Calculated properties

At the hybrid DFT (HSE06) level, Mg replacing Si complexed with O in an interstitial position in 4H-SiC (P63mc, no. 186) (4H polytype, charge +1, spin 1/2, on the quasi-cubic site of Si, about C1 symmetry, nucleus: C with 3 Si at 1.82 to 1.83 Å and 1 Mg at 2.02 Å, 3.52 Å from the atom with the most spin) shows a carbon-13 contact hyperfine coupling of 8.21 MHz, a dipolar ¹³C hyperfine coupling constant T (A∥ = a_iso + 2T) of 8.29 MHz, a net spin within the atom's Voronoi cell of 0.080 electrons, a Ns↑ − Ns↓ in the atom's PAW sphere of 0.003 electrons and a spin-up minus spin-down p occupation in the atom's PAW sphere of 0.046 electrons.